DFT results

With r²SCAN, we obtain for cesium arsenate in Pnma a mean Bader charge (Cs) of 0.86 e, a mean Bader charge (As) of 2.72 e and a mean Bader charge (O) of -1.33 e.
Calculations on Cu2HfCl6 in C2/c with r2SCAN+rVV10 yield a mean Bader charge (Cu) of 0.55 e, a mean Bader charge (Hf) of 2.45 e and a mean Bader charge (Cl) of -0.59 e.